a single Mo adatom on two layers of pseudomorphic Ag on W(110) by r2SCAN+rVV10 (remark: a lower site may have been missed; the added element's arrangement is assumed) -> distance to the nearest Ag atom (at the easiest hop's saddle) 2.77 Å, height above the clean surface's outermost atom (at the easiest hop's saddle) 2.27 Å, Bader charge (at the easiest hop's saddle) 0.34 e, magnitude of its Hirshfeld spin moment (at the easiest hop's saddle) 4.70 μB
bare Mo(110) slab, reaction MoOF4 → MoF4* + O* at a full inhibitor layer of acetylacetone (enol) (bound by Hacac → C5H7O2* + ½ H2; 3.3 per nm²), 1.54 nm² cell by r2SCAN+rVV10 (remark: not checked against measurements; from a constrained structure, not a true saddle; the adsorbed precursor is ionized, so this holds only at about one per cell) -> activation barrier (from the adsorbed state) 1.06 eV
the reaction Ta(Cp)* → Ta(cyclo[CCHCHCHCH])* + H* on Al-terminated Al3Ta(110) by RPBE//rev-vdW-DF2 -> activation barrier from the adsorbed reactant 1.95 eV
adsorbed MoOCl4 on bare Rh(111), coverage 1.01 per nm², intact by r2SCAN+rVV10 (remark: at best metastable, as a reacted form is lower in r2SCAN+rVV10) -> shortest bond from adsorbate Mo to surface Rh 2.68 Å, shortest bond from adsorbate Cl to surface Rh 2.35 Å, largest change in Mo-Cl bond length on adsorption 0.172 Å, largest change in Mo-O bond length on adsorption 0.019 Å
freestanding Hf0.5Zr0.5O2 membrane with (001) faces and 6 cation layers, derived from the polar oIII polymorph (Pca2_1), polar axis c, Hf and Zr in alternate planes, 1×2 cell, with 2 × (OH⁻ added on the positive face and H⁺ added on the negative face), doped with 1 Sr for Hf and 1 O vacancy per 53 Å² cell, dopants in the middle layers by r2SCAN+rVV10 (remark: not checked against measurements; the doped film is only metastable) -> mean effective coordination number of Sr 7.5, mean bond length of Sr 2.489 Å, mean Bader charge of Sr 1.60 e, shortest distance from Sr to O vacancy 4.01 Å, mean change in the bond vectors far from the dopants 0.12 Å
4H-silicon carbide, H-C pair (H_i–C_i), 4H polytype, charge 0, spin 1/2, about Cs symmetry, nucleus: Si with 4 C at 1.77 to 1.89 Å, 1.77 Å from the atom with the most spin by DFT-HSE06 (remark: the isotropic part lacks core polarization) -> principal ²⁹Si hyperfine value (smallest in size) 30.4 MHz, principal ²⁹Si hyperfine value (middle in size) 30.7 MHz, principal ²⁹Si hyperfine value (largest in size) 33.0 MHz
vapor-phase elimination of atomic H from AlH2(NCO) to give AlH(NCO) by CCSD(T)//ωB97X-D3(BJ) (remark: not checked against measurements) -> bond dissociation energy at 0 K 3.61 eV
corundum (aluminum oxide), vacancy-F pair (v_O–F_O), charge 0, spin 1/2, about C1 symmetry, nucleus: Al with 5 O at 1.88 to 2.01 Å, 2.71 Å from the atom with the most spin by PBEsol on HSE06 geometries -> quadrupole coupling eQVzz/h of ²⁷Al -5.58 MHz, net spin on the atom (in its Voronoi cell) 0.173 electrons
the reaction TiHBr3* + H* → TiBr3* + H2* on Al-terminated Al3Ti(110) by r2SCAN+rVV10//rev-vdW-DF2 (remark: the same calculation in rev-vdW-DF2 missed its lab check; the saddle is only one stage's, and another may be higher; DFT didn't follow the whole path) -> activation barrier from the separately adsorbed reactants 0.91 eV
transition state in the aqueous cleavage of the Hf-O bond of Hf(OH)3-OSi(OH)3 (a cluster model of a silicate of Hf) by acid hydrolysis with H3O⁺, 3 further explicit waters, etchant at 1 mol/L, hydrolysis; at this point: Hf-O breaks by B3LYP-D4/C-PCM -> Hf-O distance (bond to the leaving group) 3.239 Å, magnitude of the imaginary frequency 85 cm-1
thermal Ru ALD on the Ru(0001) surface with Ru(PhEt)(1,3-CHD) precursor followed by (CH3)3CNH2 co-reactant, doses: 10 Pa for 2 s then 100 Pa for 10 s, with 5 s purges, PhEt: ethylbenzene, chd: 1,3-cyclohexadiene by a mean-field microkinetic model on RPBE//rev-vdW-DF2 (worse than guessing on published processes) (remark: this model missed its lab check; the model has no sink for the precursor's carbon, so any that stays limits growth; no growth of Ru; that may be false, as this functional puts deposition too far uphill) -> net Ru growth per cycle (100 °C) 0.00 atoms/nm², net Ru growth per cycle (200 °C) 0.00 atoms/nm²
a free-standing (-111) film of 6 cation layers cut from monoclinic (P21/c) HfO2, bare, doped with 1 Y for Hf and 1 interstitial H per 44 Å² cell, dopants in the outermost cation layer by r2SCAN+rVV10 (remark: this method missed its lab check) -> segregation energy from the film's middle (negative if favorable) -1.960 eV per Y
elementary step Nb(CH3)3* + * → Nb(CH3)2* + CH3* on Si-terminated NbSi2(10-12) by harmonic transition-state theory on r2SCAN+rVV10//rev-vdW-DF2 (remark: the same calculation in rev-vdW-DF2 missed its lab check on barriers; the surface itself rearranges; an earlier saddle may be higher; only an estimate, as no saddle converged) -> log10 of the forward rate constant in s⁻¹ (200 °C) 9.9, log10 of the forward rate constant in s⁻¹ (300 °C) 10.5, log10 of the forward rate constant in s⁻¹ (400 °C) 11.0
Ge (germanium), Ge self-interstitial (Ge_i), at the measured lattice, charge +1, spin 1/2, about Cs symmetry, nucleus: Ge with 4 Ge at 2.44 to 2.46 Å, 3.39 Å from the atom with the most spin, mean of 2 alike by DFT-HSE06 (remark: this charge is never the stable one; the isotropic part lacks core polarization) -> principal ⁷³Ge hyperfine value (smallest in size) -9.14 MHz, principal ⁷³Ge hyperfine value (middle in size) -9.66 MHz, principal ⁷³Ge hyperfine value (largest in size) -10.4 MHz
bare CoSi2(111), ending in a Si-Co-Si trilayer, O atom (in C2H3O; bonded to C, and to Si of the surface) of reacted acetic acid (split into C2H3O (on Co and Si) and OH (on Si)), coverage 0.91 per nm² by r2SCAN+rVV10 (remark: other products may be lower) -> bond length O-C 1.32 Å, bond length O-Si (to the surface) 1.75 Å, height above the adsorbate-free surface's top heavy atom 1.6 Å
interstitial S atom in the subsurface layers of the Al/Ir-terminated IrAl(110) slab, 2.0 S atoms/nm², most stable site 2.15 to 4.3 Å deep by RPBE on rescaled rev-vdW-DF2 geometries (remark: the same calculation in rev-vdW-DF2 missed its lab check on pure metals; a whole plane shifted sideways, so it may depend on the slab's size) -> absorption energy (S taken from gaseous H2S minus H2, negative if exothermic) 5.63 eV, energy relative to S on the surface 6.76 eV
monoclinic (P21/c) ZrO2 where Gd and Ga occupy 3.12% and 3.12% of the cation sites and compensating vacancies occupy 1.56% of the O sites, stress-free, one quasi-random Zr30GdGaO63 cell by DFT-HSE06 -> mean static permittivity (at fixed strain) 19.3, lowest principal static permittivity (at fixed strain) 17.0, middle principal static permittivity (at fixed strain) 19.8, highest principal static permittivity (at fixed strain) 21.1
(11-26)[1-100] symmetric tilt GB in hcp Ti by LAK + Landauer transport (remark: the same calculation in r2SCAN missed its lab check; a lower structure may exist) -> specific resistance 1.61 fΩ m², mean electron reflection probability 51.1 %, Landauer conductance per area 0.3169 ×10¹⁵ S/m²
gas-phase reaction Hf(MeCp)2(CH3)2 + HOSiH2OSiH2OH → Hf(OSiH2OSiH2OH)(MeCp)(CH3)2 + MeCpH, path: direct proton transfer from the second OH; second reactant: a molecular model of a pair of neighbouring silanols; surface modeled: silica; MeCpH: 1-methylcyclopentadiene by PBE0-D3(BJ)//ωB97X-D3(BJ) (remark: not checked against measurements; part of the path wasn't followed, so the barrier may be higher) -> transition-state enthalpy at 298 K (relative to the separated reactants, singlet path, step 1 of 2) 69.5 kJ/mol
GaP (gallium(III) phosphide), O substituting for P (O_P), net spin 0 μB at charge +1 and 1 μB at charge 0 by HISS (remark: this level is far from its measurements; such values missed their lab check) -> emission width at 0 K (electron capture at charge +1) 0.14 eV, emission width at 0 K (hole capture at charge 0) 0.24 eV
HfO2 in Pca21, La on Hf's site, with the pure elements as reservoirs by DFT-HSE06 (remark: a hybrid suits this metal reservoir poorly; not checked against measurements) -> formation energy with Fermi level in mid gap 1.82 eV, most stable charge with Fermi level in mid gap -1 e, formation energy with Fermi level at valence band top (charge +1) 3.68 eV, formation energy with Fermi level at valence band top (charge 0) 4.11 eV, formation energy with Fermi level at valence band top (charge -1) 4.86 eV
amorphous In-Ga-Zn oxide (In:Ga:Zn = 1:1:2), O atom (bonded to 1 In and 3 Zn; 2.90 Å from the defect) at an O vacancy (charge 0; the missing O was bonded to 1 Ga and 3 Zn; nearest metals Ga at 1.4 Å, Zn at 1.7 Å, Zn at 2.0 Å, Zn at 2.2 Å and In at 2.9 Å) by DFT-r2SCAN (remark: such values missed their lab check; a learned potential made the glass) -> quadrupole coupling C_Q of ¹⁷O -1.43 MHz, field-gradient asymmetry η 0.74
the gas-phase dissociative ionization e⁻ + BMe2(NH3) → BMe(NH3) + CH3⁺ + 2 e⁻ by ωB97M-V//ωB97X-D3(BJ) (remark: not checked against measurements) -> thermochemical threshold energy at 0 K 13.33 eV
isolated Mo⁰–Ba⁰ atom pair, lowest electronic state found, relative to the separate atoms by scalar-relativistic ωB97M-V (remark: not checked against measurements) -> interaction energy (0.35 Å apart) 8792.8 eV, interaction energy (0.4 Å apart) 6059.9 eV, interaction energy (0.45 Å apart) 4367.5 eV, interaction energy (0.5 Å apart) 3241.1 eV, interaction energy (0.6 Å apart) 1848.8 eV, interaction energy (0.7 Å apart) 1071.0 eV